3C-SiC (space group F-43m), Co on C's site, charge +1, Co relaxed off the site, like an interstitial beside a vacancy by DFT (r2SCAN) → on-site IFC of Co (softest axis) 10.9 eV/Å², on-site force constant of Co along the intermediate principal axis 23.0 eV/Å², on-site spring constant k_max of cobalt in the direction of greatest stiffness 23.0 eV/Å²
magnesium oxide (MgO), cobalt at the magnesium position, neutral charge state, spin magnetic moment 3 μB by hybrid DFT (HSE06) (remark: its small supercell probably lowers the symmetry) → on-site IFC of Co (softest axis) 10.7 eV/Å², on-site force constant of Co along the intermediate principal axis 12.9 eV/Å², on-site spring constant k_max of cobalt in the direction of greatest stiffness 12.9 eV/Å²